Calculated properties

## La2Cu2O5 (C2/c)
r2SCAN+U results
nearest neighbours (Cu–O): 1.88 Å
nearest neighbours (La–O): 2.37 Å